Simulation summary

We ran HSE06 on r2SCAN+rVV10 geometries on the polar Pca2₁ phase of HfO2 with 6.25 cat.% Sc and compensating vacancies on 1.56% of O sites ((001) thin film, in-plane biaxial strain -1%, one Hf30Sc2O63 quasirandom supercell, homogeneous ferroelectric switching along the polar/spacer layer-exchange path) and found that its calculated energy gap (at the transition state) is 5.67 eV.

When a hydroxyl's O at interstitial H (charge +1) in a-Ga-Zn-O (cation ratio Ga:Zn = 2:1) is calculated with HSE06 on r2SCAN geometries (remark: such values missed their lab check; a learned potential made the glass; some sites include a lasting rearrangement of the glass), the average magnitude of C_Q = e²qQ/h for ¹⁷O across 32 sites is 6.11 MHz, the ¹⁷O NMR quadrupolar coupling magnitude abs(C_Q), lowest of 32 sites is 3.39 MHz, the greatest magnitude of C_Q = e²qQ/h for ¹⁷O among 32 sites is 7.90 MHz, the ¹⁷O C_Q magnitude std. dev. (1σ, 32 sites) is 1.02 MHz, the mean ¹⁷O abs(C_Q), 12 sites bonded to 2 Ga is 6.65 MHz and the 10-site mean of the magnitude of C_Q = eQV_zz/h for O-17 bound to 1 Ga and 1 Zn is 6.52 MHz.

We ran HSE06 on Y substituting for Zr (YZr) in tetragonal zirconium(IV) oxide (chemical potentials referenced to the elemental phases) (remark: a hybrid suits this metal reservoir poorly; not checked against measurements) and found that its E_form at the VBM (q = +1) is 0.41 eV.

We ran DD-PBE0 on r2SCAN+rVV10 geometries on Sn-doped SrZrO3 perovskite (6 Sn replacing Zr per 8 f.u.) (single stress-free SQS cell, P21/m) (remark: not checked against measurements) and found that its calculated energy gap is 4.85 eV.

When F transport along the Σ9 (114) symmetric [1-10]-tilt grain boundary in face-centered cubic Rh is calculated with r2SCAN (remark: this method missed its lab check), the energy of F in the substitutional position above its ground-state configuration there is 0.00 eV, the energy difference between the substitutional F–vacancy pair on Rh sites and the most stable state of F there is 0.27 eV and the energy difference between interstitial F and the most stable state of F there is 0.36 eV.

When the reaction PH* → H* + P* on Al/Cu-terminated η2-CuAl(001) (axes b < c < a) is calculated with RPBE//rev-vdW-DF2, the forward barrier Ea,fwd, referenced to the adsorbed reactant is 0.59 eV.

When an adsorbed niobium cluster of 2 atoms on clean RuO2(110) (lowest-energy structure found, surface reactions included) is calculated with PBEsol (remark: it reacts with the surface, and a lower structure may well be missing; the slab's magnetism may be an artefact), the shortest Nb-Nb bond length in the cluster is 3.35 Å, the shortest adsorbate–O(surface) distance is 1.80 Å, the overall charge state of the cluster from Bader charge analysis is 4.89 e, the Hirshfeld-partitioned net spin moment on the supported cluster is 0.0 μB and the adhesion energy relative to the free cluster frozen in its supported geometry (positive = bound) is 19.20 eV.

We ran HSE06 (relaxed in HSE06) on O-vacancy defect in an a-In-Si-O film composition of In:Si = 14:1 (atomic) (site average, EF at the conduction-band edge, referenced to ½O2) (remark: a learned potential made the glass; not checked against measurements) and found that its formation energy of the defect in the +2 charge state is 1.99 eV.

We ran LAK on r2SCAN geometries on an O atom (bonded to 3 In at 2.03 to 2.15 Å) in a-In-Zn-O (cation ratio In:Zn = 5:1) (sample 3, generated by quenching, no defect introduced) (remark: such values missed their lab check; a learned potential made the glass) and found that its ¹⁷O quadrupolar coupling constant C_Q is 4.76 MHz.

When oxygen interstitial (O_i) in a-In-Ga-Zn-O with In:Ga:Zn = 5:1:3 (where the defect of charge 0 is a peroxide species, first O coordinated to Zn at 1.97 Å and In at 2.35 Å, second to In at 2.11 and 2.16 Å) is calculated with r2SCAN (remark: a learned potential made the glass; not checked against measurements, and a related check on crystals missed; a single hole may be bound too weakly; one site in one model), the (-/2-) level's depth below the conduction band minimum is 0.57 eV and the (-/2-) level relative to the valence band maximum is 0.39 eV.

We ran ωB97M-V//r2SCAN+rVV10 on the reaction OH* + tBuOH → OtBu* + H2O (surface group's replacement) on hydroxylated hexagonal La2O3(0001) surface with 10.0 OH/nm² (1.20 nm² slab cell) (remark: not checked against measurements; no saddle was found; the barrier may be largely the molecule's release from another site; the product isn't quite the equation's) and found that its activation barrier from the adsorbed state is 1.07 eV.

When H_O in a-InGeO (In:Ge = 5:1) (averaged over sites) is calculated with HSE06 (relaxed in HSE06) (remark: a learned potential made the glass; not checked against measurements; leaves out levels buried in the valence band, so may be too shallow; some of its traps are shallow in r2SCAN, and may ionise in a larger cell), the position of the filled Kohn-Sham defect state relative to the CBM, q = -1 is -0.76 eV.